Computed values

Task: estimate the r²SCAN result for Ba$_3$Bi$_2$O$_9$W (space group #165).
Answer: Ba 5p orbital occupancy per atom 5.9, band center ε_5p − E$_{VBM}$ of occupied Ba states -12.13 eV, Bi 6s orbital occupancy per atom 1.7, band center ε_6s − E$_{VBM}$ of occupied Bi states -8.64 eV, Bi 6p orbital occupancy per atom 1.3 and band center ε_6p − E$_{VBM}$ of occupied Bi states -4.56 eV

Q: What does r²SCAN give for Ni$_5$SbSn (space group #123)?
A: The Ni 3d orbital occupancy per atom is 9.0, the occupied Ni 3d band center relative to the Fermi level is -1.99 eV, the Sn 5s orbital occupancy per atom is 1.4, the occupied Sn 5s band center relative to the Fermi level is -8.98 eV, the Sn 5p orbital occupancy per atom is 3.1 and the occupied Sn 5p band center relative to the Fermi level is -4.66 eV.

Q: What does r²SCAN give for BBeNbTa (space group #38)?
A: The Ta 5d orbital occupancy per atom is 3.8, the occupied Ta 5d band center relative to the Fermi level is -2.22 eV, the Nb 4d orbital occupancy per atom is 4.1, the occupied Nb 4d band center relative to the Fermi level is -2.00 eV, the B 2p orbital occupancy per atom is 2.6 and the occupied B 2p band center relative to the Fermi level is -2.99 eV.

Task: estimate the r²SCAN result for SiTaZr (space group #62).
Answer: Zr 4d orbital occupancy per atom 3.1, occupied Zr 4d band center relative to the Fermi level -1.77 eV, Ta 5d orbital occupancy per atom 4.1, occupied Ta 5d band center relative to the Fermi level -1.82 eV, Si 3p orbital occupancy per atom 3.0 and occupied Si 3p band center relative to the Fermi level -2.93 eV

Q: What does r²SCAN give for LaPd$_9$Y$_2$ (space group #123)?
A: The Pd 4d orbital occupancy per atom is 9.3 and the occupied Pd 4d band center relative to the Fermi level is -2.60 eV.

Q: What does r2SCAN+rVV10 give for C10H18Cl4CoN2O2 (space group P-1)?
A: The C 2p orbital occupancy per atom is 2.7, the band center ε_2p − E$_{VBM}$ of occupied C states is -5.77 eV, the O 2p orbital occupancy per atom is 4.8, the band center ε_2p − E$_{VBM}$ of occupied O states is -5.24 eV, the Cl 3p orbital occupancy per atom is 5.6 and the band center ε_3p − E$_{VBM}$ of occupied Cl states is -2.59 eV.

Task: estimate the r²SCAN result for Cu$_3$GeZn (space group #2).
Answer: Cu 3d orbital occupancy per atom 9.8, occupied Cu 3d band center relative to the Fermi level -3.43 eV, Zn 3d orbital occupancy per atom 10, occupied Zn 3d band center relative to the Fermi level -7.84 eV, Ge 4s orbital occupancy per atom 1.6 and occupied Ge 4s band center relative to the Fermi level -8.91 eV

Task: estimate the r2SCAN+rVV10 result for NiSb$_2$Y$_6$ (space group #189).
Answer: Y 4d orbital occupancy per atom 2.1, occupied Y 4d band center relative to the Fermi level -1.75 eV, Ni 3d orbital occupancy per atom 8.8, occupied Ni 3d band center relative to the Fermi level -1.96 eV, Sb 5s orbital occupancy per atom 1.5 and occupied Sb 5s band center relative to the Fermi level -9.91 eV

Task: estimate the r2SCAN+rVV10 result for CH$_3$KO$_4$S (space group #14).
Answer: O 2p orbital occupancy per atom 4.8, band center ε_2p − E$_{VBM}$ of occupied O states -2.71 eV, S 3p orbital occupancy per atom 1.2 and band center ε_3p − E$_{VBM}$ of occupied S states -5.72 eV

Task: estimate the r²SCAN result for Rh$_6$SnTa (space group #123).
Answer: Ta 5d orbital occupancy per atom 3.7, occupied Ta 5d band center relative to the Fermi level -3.22 eV, Rh 4d orbital occupancy per atom 8.2, occupied Rh 4d band center relative to the Fermi level -2.75 eV, Sn 5s orbital occupancy per atom 1.4 and occupied Sn 5s band center relative to the Fermi level -8.00 eV

Task: estimate the r²SCAN result for MoVW$_2$ (space group #225).
Answer: V 3d orbital occupancy per atom 3.9, occupied V 3d band center relative to the Fermi level -1.77 eV, W 5d orbital occupancy per atom 4.9, occupied W 5d band center relative to the Fermi level -2.58 eV, Mo 4d orbital occupancy per atom 5.3 and occupied Mo 4d band center relative to the Fermi level -2.88 eV

Task: estimate the r²SCAN result for AgCaSi$_3$Yb (space group #69).
Answer: Yb 5d orbital occupancy per atom 1.9, occupied Yb 5d band center relative to the Fermi level -3.91 eV, Yb 4f orbital occupancy per atom 13.8, occupied Yb 4f band center relative to the Fermi level -0.30 eV, Ag 4d orbital occupancy per atom 9.7 and occupied Ag 4d band center relative to the Fermi level -6.02 eV

Task: estimate the r²SCAN result for Au$_3$Ba$_2$GaSn$_4$ (space group #115).
Answer: Ba 5p orbital occupancy per atom 6.0, occupied Ba 5p band center relative to the Fermi level -13.83 eV, Au 5d orbital occupancy per atom 9.7, occupied Au 5d band center relative to the Fermi level -4.87 eV, Ga 4s orbital occupancy per atom 1.3 and occupied Ga 4s band center relative to the Fermi level -6.12 eV

Task: estimate the r²SCAN result for PdTi$_2$Zn$_3$ (space group #69).
Answer: Ti 3d orbital occupancy per atom 3.1, occupied Ti 3d band center relative to the Fermi level -1.70 eV, Pd 4d orbital occupancy per atom 9.4, occupied Pd 4d band center relative to the Fermi level -3.71 eV, Zn 3d orbital occupancy per atom 9.9 and occupied Zn 3d band center relative to the Fermi level -7.55 eV

Q: What does r2SCAN+rVV10 give for Ba3GeSe5 (space group Pnma)?
A: The Ba 5p orbital occupancy per atom is 6.0, the band center ε_5p − E$_{VBM}$ of occupied Ba states is -12.67 eV, the Ge 4s orbital occupancy per atom is 1.2, the band center ε_4s − E$_{VBM}$ of occupied Ge states is -10.07 eV, the Ge 4p orbital occupancy per atom is 2.4 and the Se 4p orbital occupancy per atom is 5.0.

Q: What does r²SCAN give for AgFe$_3$Pd$_{12}$ (space group #123)?
A: The Fe 3d orbital occupancy per atom is 6.3, the occupied Fe 3d band center relative to the Fermi level is -4.06 eV, the Pd 4d orbital occupancy per atom is 9.3, the occupied Pd 4d band center relative to the Fermi level is -2.81 eV, the Ag 4d orbital occupancy per atom is 9.8 and the occupied Ag 4d band center relative to the Fermi level is -4.34 eV.

Task: estimate the r²SCAN result for RhSi$_2$Y$_3$ (space group #62).
Answer: Y 4d orbital occupancy per atom 2.0, occupied Y 4d band center relative to the Fermi level -2.02 eV, Rh 4d orbital occupancy per atom 8.4, occupied Rh 4d band center relative to the Fermi level -2.76 eV, Si 3p orbital occupancy per atom 3.2 and occupied Si 3p band center relative to the Fermi level -2.18 eV

Task: estimate the r²SCAN result for Cu$_2$Sc$_2$Zn$_{15}$ (space group #166).
Answer: Sc 3d orbital occupancy per atom 2.3, occupied Sc 3d band center relative to the Fermi level -1.53 eV, Cu 3d orbital occupancy per atom 9.8, occupied Cu 3d band center relative to the Fermi level -3.05 eV, Zn 3d orbital occupancy per atom 10 and occupied Zn 3d band center relative to the Fermi level -7.80 eV

Task: estimate the r²SCAN result for Cu$_3$O$_{16}$P$_4$V (space group #6).
Answer: O 2p orbital occupancy per atom 5.0 and occupied O 2p band center relative to the Fermi level -4.14 eV

Task: estimate the r2SCAN+rVV10 result for C$_4$H$_4$O$_4$N$_2$ (space group #14).
Answer: C 2p orbital occupancy per atom 2.8, band center ε_2p − E$_{VBM}$ of occupied C states -4.47 eV, H 1s orbital occupancy per atom 0.7, band center ε_1s − E$_{VBM}$ of occupied H states -5.64 eV, O 2p orbital occupancy per atom 4.4 and band center ε_2p − E$_{VBM}$ of occupied O states -2.77 eV

Q: What does r2SCAN+rVV10 give for AsBa$_2$Te$_4$ (space group #11)?
A: The Te 5s orbital occupancy per atom is 1.9, the occupied Te 5s band center relative to the Fermi level is -10.41 eV, the Te 5p orbital occupancy per atom is 4.7 and the occupied Te 5p band center relative to the Fermi level is -1.96 eV.

Q: What does r²SCAN give for CLa$_4$Pd (space group #15)?
A: The La 5d orbital occupancy per atom is 2.1, the occupied La 5d band center relative to the Fermi level is -1.59 eV, the La 4f orbital occupancy per atom is 0.2, the occupied La 4f band center relative to the Fermi level is -1.58 eV, the Pd 4d orbital occupancy per atom is 9.2 and the occupied Pd 4d band center relative to the Fermi level is -3.51 eV.

Task: estimate the r2SCAN+rVV10 result for PbSb2Te4 (space group R-3m).
Answer: Pb 6s orbital occupancy per atom 1.9, band center ε_6s − E$_{VBM}$ of occupied Pb states -8.02 eV, Pb 6p orbital occupancy per atom 1.9, Sb 5s orbital occupancy per atom 1.9, band center ε_5s − E$_{VBM}$ of occupied Sb states -9.06 eV and Sb 5p orbital occupancy per atom 2.7

Q: What does r²SCAN give for Ca2Ni4ZnGe3 (space group P-4m2)?
A: The Ni 3d orbital occupancy per atom is 9.0, the occupied Ni 3d band center relative to the Fermi level is -1.96 eV, the Zn 3d orbital occupancy per atom is 10, the occupied Zn 3d band center relative to the Fermi level is -7.45 eV, the Ge 4s orbital occupancy per atom is 1.6 and the occupied Ge 4s band center relative to the Fermi level is -9.05 eV.

Task: estimate the r²SCAN result for Ba3Sn5 (space group Fdd2).
Answer: Ba 5p orbital occupancy per atom 6.0, occupied Ba 5p band center relative to the Fermi level -13.84 eV, Sn 5s orbital occupancy per atom 1.6, occupied Sn 5s band center relative to the Fermi level -7.04 eV, Sn 5p orbital occupancy per atom 3.2 and occupied Sn 5p band center relative to the Fermi level -1.91 eV

Q: What does r2SCAN+U give for O$_4$VZr (space group #109)?
A: The Zr 4d orbital occupancy per atom is 1.7, the band center ε_4d − E$_{VBM}$ of occupied Zr states is -4.68 eV, the V 3d orbital occupancy per atom is 2.9, the band center ε_3d − E$_{VBM}$ of occupied V states is -3.65 eV, the O 2p orbital occupancy per atom is 4.9 and the band center ε_2p − E$_{VBM}$ of occupied O states is -3.73 eV.

Task: estimate the r²SCAN result for AlCa$_3$Mg (space group #63).
Answer: Al 3p orbital occupancy per atom 3.6 and occupied Al 3p band center relative to the Fermi level -1.20 eV

Q: What does r²SCAN give for GaP$_2$Sc$_6$Se$_3$ (space group #12)?
A: The Sc 3d orbital occupancy per atom is 1.8, the occupied Sc 3d band center relative to the Fermi level is -2.91 eV, the Ga 4s orbital occupancy per atom is 1.3, the occupied Ga 4s band center relative to the Fermi level is -6.26 eV, the Ga 4p orbital occupancy per atom is 2.6 and the occupied Ga 4p band center relative to the Fermi level is -1.46 eV.

Task: estimate the r²SCAN result for In$_3$N$_3$Sc$_4$Ti$_2$ (space group #15).
Answer: In 5p orbital occupancy per atom 2.3, occupied In 5p band center relative to the Fermi level -2.50 eV, N 2p orbital occupancy per atom 4.2 and occupied N 2p band center relative to the Fermi level -4.54 eV

Q: What does r²SCAN give for Fe$_5$GaZn$_2$ (space group #139)?
A: The Ga 4p orbital occupancy per atom is 2.8 and the occupied Ga 4p band center relative to the Fermi level is -3.97 eV.

Q: What does r2SCAN+rVV10 give for C$_{12}$H$_{16}$ClCuN$_4$O$_5$ (space group #2)?
A: The C 2p orbital occupancy per atom is 2.8, the band center ε_2p − E$_{VBM}$ of occupied C states is -4.92 eV, the O 2p orbital occupancy per atom is 4.6, the band center ε_2p − E$_{VBM}$ of occupied O states is -4.21 eV, the Cl 3p orbital occupancy per atom is 1.4 and the band center ε_3p − E$_{VBM}$ of occupied Cl states is -8.22 eV.

Task: estimate the r2SCAN+rVV10 result for C6H7NO3S (space group Pca21).
Answer: C 2p orbital occupancy per atom 2.9, band center ε_2p − E$_{VBM}$ of occupied C states -4.01 eV, H 1s orbital occupancy per atom 0.6, band center ε_1s − E$_{VBM}$ of occupied H states -5.83 eV, O 2p orbital occupancy per atom 4.9 and band center ε_2p − E$_{VBM}$ of occupied O states -2.48 eV